CeSc2In9(BO3)12 (P3) | r²SCAN | volume 10.7 Å³ per atom
Hf3SiO8 (I-42m) | HSE06 | volume 10.6 Å³ per atom
Sc3SiB6 (Pmma) | r²SCAN | volume 10.9 Å³ per atom
InTh5Te4 (P2/m) | r2SCAN+rVV10 | volume 28.6 Å³ per atom
Mg3Ag (P63/mmc) | r²SCAN | volume 19.8 Å³ per atom
Zr2Nb2Si4Sb2SeS (P4mm) | r²SCAN | volume 18.1 Å³ per atom
Sr2Pd2Au15 (R-3m) | r²SCAN | volume 19.6 Å³ per atom
Ga12SbAs2P9 (I222) | r2SCAN+rVV10 | volume 21.1 Å³ per atom
YFeSi (Pnma) | r²SCAN | volume 18.0 Å³ per atom
LaSc3Se6 (P21/m) | r²SCAN | volume 24.3 Å³ per atom
La2MgMoO6 (P21/c) | r2SCAN+U | volume 12.7 Å³ per atom
NaLi4CuSb2 (R3m) | r²SCAN | volume 17.6 Å³ per atom